Simulation summary

Task: estimate the harmonic transition-state theory on rev-vdW-DF2 result for the reaction AlH(acac)* → AlH* + acac* on Al-terminated RuAl(100) (acac: acetylacetonate) (remark: this method missed its lab check on barriers; an earlier saddle may be higher; the saddle is mainly another motion than the bond's breaking).
Answer: log10 of the forward rate constant in s⁻¹ (200 °C) -2.5, log10 of the forward rate constant in s⁻¹ (300 °C) 0.5, log10 of the forward rate constant in s⁻¹ (400 °C) 2.6 and log10 of the backward rate constant in s⁻¹ (300 °C, per site at unit coverages) 10.6

Q: What does DFT-HSE06 give for a defect pair of a substitutional aluminum impurity at the zinc site and a missing zinc atom in zinc monoxide (charge +1, spin 1, about Cs symmetry, nucleus: O with 4 Zn at 1.95 to 1.99 Å, 3.02 Å from the atom with the most spin, mean of 2 alike)?
A: The principal ¹⁷O hyperfine value (smallest in size) is 0.90 MHz, the principal ¹⁷O hyperfine value (middle in size) is 0.93 MHz, the principal ¹⁷O hyperfine value (largest in size) is -8.55 MHz and the core-polarization part of the isotropic ¹⁷O hyperfine coupling is 2.63 MHz.

Task: estimate the DFT-r2SCAN result for an O atom (neighbours Ga at 1.89 Å (which has 6 O), In at 2.11 Å (5 O), In at 2.26 Å (4 O); 2.88 Å from the defect) at an O vacancy (charge 0; the missing O was bonded to 2 In and 1 Ga; nearest metals Ga at 1.7 Å, In at 1.9 Å, In at 2.7 Å, In at 3.5 Å and In at 3.6 Å) in amorphous InGaZnO₄ (remark: not checked against measurements; a learned potential made the glass; with the core hole its sign may differ).
Answer: initial-state O 1s binding-energy shift (relative to its element's mean in the defect-free film) -0.92 eV and initial-state O 1s binding-energy shift (relative to the same atom without the defect) -0.27 eV

Q: What does scalar-relativistic CCSD(T) give for a free pair of neutral helium and vanadium atoms (energy: CM frame, scattering: classical, potential: repulsive part, state: lowest found) (remark: not checked against measurements)?
A: The momentum-transfer cross section (at 100 eV) is 1.23 Å², the momentum-transfer cross section (at 300 eV) is 0.571 Å², the momentum-transfer cross section (at 1000 eV) is 0.217 Å² and the momentum-transfer cross section (at 3000 eV) is 0.0699 Å².

Task: estimate the r2SCAN on r2SCAN+rVV10 geometries result for 2H-phase WSe₂ (P63/mmc) with 3.12% Nb-for-W substitution (dopant concentration 5.0×10²⁰ cm⁻³) (bulk layered phase, periodic dopants (q = 0), cell fixed to the undoped r2SCAN+rVV10 lattice) (remark: not checked against measurements).
Answer: change from spin-orbit coupling in the Fermi level's depth in the band (undoped host with as many holes in rigid bands) -0.053 eV

Task: estimate the DFT-r2SCAN result for a Ga atom (bonded to 4 O; 3.40 Å from the defect) at an O vacancy (charge +2; the missing O was bonded to 1 In and 3 Zn; nearest metals In at 2.1 Å, Zn at 2.3 Å, Zn at 2.5 Å, Zn at 2.8 Å and Ga at 3.4 Å) in In-Ga-Zn oxide (amorphous, 1:1:2 metal atomic ratio) (remark: such values missed their lab check; a learned potential made the glass).
Answer: quadrupole coupling C_Q of ⁷¹Ga -9.4 MHz and field-gradient asymmetry η 0.54

Task: estimate the optB88-vdW//rev-vdW-DF2 result for the cyclo-CCHCHCHCH adsorption structure on Ir(111) (remark: the same calculation in rev-vdW-DF2 missed its lab check).
Answer: formation energy (against CH4(g) and H2(g)) 4.94 eV

Task: estimate the DFT-r2SCAN result for an O atom (bonded to 4 Ga; to 3 Ga without the defect; 3.44 Å from the defect) at an O vacancy (charge 0; the missing O was bonded to 3 Ga; nearest metals Ga at 1.5 Å, Ga at 1.6 Å, Ga at 2.2 Å, Ga at 3.4 Å and Ga at 3.7 Å) in amorphous Ga-Zn mixed oxide with a molar Ga-to-Zn ratio of 5:1 (remark: such values missed their lab check; a learned potential made the glass).
Answer: quadrupole coupling C_Q of ¹⁷O 1.91 MHz and field-gradient asymmetry η 0.60

Task: estimate the DFT-r2SCAN result for an O atom (bonded to 2 In and 1 Ga; 2.94 Å from the defect) at interstitial H (charge -1; as H on metal; nearest metals In at 1.8 Å, In at 1.9 Å, Ga at 3.1 Å, In at 3.2 Å and In at 3.4 Å) in amorphous In-Ga mixed oxide with a molar In-to-Ga ratio of 3:1 (remark: not checked against measurements; a learned potential made the glass; usually not the lowest form at this charge; includes a lasting rearrangement of the glass; without the cell's charged background, about 0.2 eV higher per unit of positive charge; with the core hole its sign may differ).
Answer: initial-state O 1s binding-energy shift (relative to its element's mean in the defect-free film) -0.05 eV and initial-state O 1s binding-energy shift (relative to the same atom without the defect) 0.12 eV

Q: What does r2SCAN+rVV10 give for an O atom (bonded to H and C, and to Cu of the surface) of intact adsorbed EtOH on clean (111) surface of copper (at a coverage of 1.14/nm²)?
A: The bond length O-H is 0.97 Å, the bond length O-C is 1.45 Å, the bond length O-Cu (to the surface) is 2.15 Å and the height above the adsorbate-free surface's top heavy atom is 2.2 Å.

Q: What does optB88-vdW//rev-vdW-DF2 give for the reaction MoCl5* + SiH3* → MoCl4* + SiH3Cl* on Si-terminated hexagonal MoSi2(10-11) (remark: the same calculation in rev-vdW-DF2 missed its lab check; the surface itself rearranges; close to its periodic image, so may depend on the cell's size; only an estimate, as no saddle converged)?
A: The activation barrier from the separately adsorbed reactants is 1.28 eV.

Q: What does DFT-r2SCAN give for AlSb in F-43m?
A: The on-site force constant of Sb (in any direction) is 9.1 eV/Å².